First-principles data

rhombohedral Ga4HgAs4Se(0001) slab (R3m) / DFT (r2SCAN) (remark: may be polar) / surface formation energy 0.67 J/m^2
pyrite-type rhodium ditelluride(100) slab / r2SCAN+rVV10 / surface formation energy 0.67 J/m^2
rhombohedral Lu-Pd compound Lu3Pd4(3-2-12) slab (R-3) / r2SCAN+rVV10 / surface formation energy 1.59 J/m^2
monoclinic mercury cadmium oxide (HgCd5O6) (C2/m), (11-1) facet / DFT (r2SCAN) / surface formation energy 0.85 J/m^2
Sr2Zn3O5 (Immm), (112) surface / DFT (r2SCAN) / surface formation energy 1.00 J/m^2
tetragonal hafnium silicide (Hf5Si4) (P41212), (001) facet / DFT (r2SCAN) / surface formation energy 2.18 J/m^2
orthorhombic strontium calcium germanide (SrCaGe) (Pnma), (001) facet / r2SCAN+rVV10 / surface formation energy 0.79 J/m^2
cubic Sr-Cu-Ga compound SrCuGa(201) slab (P213) / r2SCAN+rVV10 / surface formation energy 1.00 J/m^2